DFT results

r²SCAN predicts that ReP3 (Pnma) has a magnetic moment of 0.00 μB per atom. HSE06 gives Na2Cd3HfO6 (Fddd) a magnetic moment of 0.00 μB per atom. HSE06 gives Sc2Ti2O7 (C2/m) a magnetic moment of 0.00 μB per atom. r²SCAN gives Eu2Cu9In8 (R-3m) a magnetic moment of 0.00 μB per atom. r²SCAN gives MgPdSn (R-3m) a magnetic moment of 0.00 μB per atom. r²SCAN gives Zn4Be3Ge3O13 (P-43n) a magnetic moment of 0.00 μB per atom. HSE06+D3 predicts that NF3 (P2_13) has a magnetic moment of 0.00 μB per atom. HSE06 predicts that TeO2 (I4_1md) has a magnetic moment of 0.00 μB per atom. HSE06 predicts that LaZnGa2AlP4O (P6_3mc) has a magnetic moment of 0.00 μB per atom. r2SCAN+U gives CrIr2V3O12 (Cmm2) (remark: the magnetic order is undecided) a magnetic moment of 0.00 μB per atom. r²SCAN gives PbDyBi3Si3O13 (P6_3) (remark: 4f moments left out) a magnetic moment of 0.00 μB per atom. r²SCAN gives tetragonal SrTiO3 (I4/mcm) a magnetic moment of 0.00 μB per atom. r²SCAN gives Ni2FeS2 (C2) a magnetic moment of 0.00 μB per atom. r2SCAN+rVV10 gives irarsite (IrAsS) (P2_13) a magnetic moment of 0.00 μB per atom. r²SCAN gives Sr8MnGe (R3m) a magnetic moment of 0.46 μB per atom. r²SCAN predicts that BaAg7Al (Imm2) has a magnetic moment of 0.00 μB per atom. r2SCAN+rVV10 predicts that CsRb2Ag2GaSeS3 (P2_1/c) has a magnetic moment of 0.00 μB per atom. r²SCAN predicts that ScGaAl2 (P4/mmm) has a magnetic moment of 0.00 μB per atom. r²SCAN gives Lu5Zr2TiN8 (R-3m) a magnetic moment of 0.00 μB per atom. r²SCAN gives Ta3NbC4 (Pm-3m) a magnetic moment of 0.00 μB per atom. r²SCAN gives HfTi2C3 (P-3m1) a magnetic moment of 0.00 μB per atom. r2SCAN+U predicts that VWO4 (P-1) has a magnetic moment of 0.00 μB per atom. r2SCAN+rVV10 predicts that Sr3SnS4 (R3m) has a magnetic moment of 0.00 μB per atom. r²SCAN predicts that SrBeSiO(BO3)2 (R3) has a magnetic moment of 0.00 μB per atom. r2SCAN+rVV10 predicts that La5Sn3O (I4/mcm) has a magnetic moment of 0.11 μB per atom. r²SCAN predicts that Rb2NaBiF6 (C2/m) has a magnetic moment of 0.00 μB per atom. r2SCAN+U predicts that Ba3Cr2O8 (C2/c) (remark: the magnetic order is undecided) has a magnetic moment of 0.00 μB per atom. r²SCAN gives CdZnSbAs (Pca2_1) a magnetic moment of 0.00 μB per atom. r²SCAN gives LiCa2C12As (P-3m1) a magnetic moment of 0.00 μB per atom. r²SCAN predicts that MgAu2GeTe4 (I-42m) has a magnetic moment of 0.00 μB per atom. optB86b-vdW predicts that Nd2SbTe5 (Amm2) (remark: 4f moments left out) has a magnetic moment of 0.00 μB per atom. GGA-PBEsol predicts that LiAgGe (P6_3/mmc) has a magnetic moment of 0.00 μB per atom.